Computed values

Task: estimate the PBEsol with spin–orbit coupling + a Boltzmann-Landauer line model result for a polycrystalline IrAl conductor line in the CsCl structure with a 1 nm nonconducting liner (trench twice as deep as wide, 295 K, diffuse walls, grain length a third of the conductor's width) (remark: not checked against measurements; some of the line model's inputs missed their lab checks; the functionals differ widely on the bulk resistivity; the grain boundaries' resistance may not be converged).
Answer: R/L (w_trench = 12 nm) 12100 Ω/μm

Task: estimate the LAK + a Boltzmann-Landauer line model result for a polycrystalline CsCl-type RhAl interconnect line with no liner (trench twice as deep as wide, 295 K, diffuse (p = 0) walls, grain length equal to conductor width) (remark: not checked against measurements; some of the line model's inputs missed their lab checks; the grain boundaries' resistance may not be converged).
Answer: R/L (w_trench = 8 nm) 6150 Ω/μm, R/L (w_trench = 10 nm) 3210 Ω/μm, R/L (w_trench = 15 nm) 992 Ω/μm, R/L (w_trench = 20 nm) 435 Ω/μm and R/L (w_trench = 50 nm) 33.6 Ω/μm

Q: What does r²SCAN + a Boltzmann-Landauer line model give for a polycrystalline C54 TiSi2 interconnect line with a 1 nm nonconducting liner (trench twice as deep as wide, 295 K, diffuse (p = 0) walls, grain length equal to conductor width) (remark: not checked against measurements; some of the line model's inputs missed their lab checks)?
A: The R/L (w_trench = 8 nm) is 6610 Ω/μm, the R/L (w_trench = 10 nm) is 3130 Ω/μm, the R/L (w_trench = 15 nm) is 890 Ω/μm, the R/L (w_trench = 20 nm) is 388 Ω/μm, the R/L (w_trench = 50 nm) is 35.8 Ω/μm and the R/L (w_trench = 12 nm) is 1750 Ω/μm.

Task: estimate the r²SCAN + a Boltzmann-Landauer line model result for a polycrystalline fluorite NiSi2 interconnect line with a 1 nm nonconducting liner (trench twice as deep as wide, 295 K, diffuse (p = 0) walls, grain length equal to conductor width) (remark: not checked against measurements; some of the line model's inputs missed their lab checks; the grain boundaries' resistance may not be converged).
Answer: R/L (w_trench = 8 nm) 10400 Ω/μm, R/L (w_trench = 10 nm) 4820 Ω/μm, R/L (w_trench = 15 nm) 1320 Ω/μm, R/L (w_trench = 20 nm) 556 Ω/μm, R/L (w_trench = 50 nm) 45.7 Ω/μm and R/L (w_trench = 12 nm) 2650 Ω/μm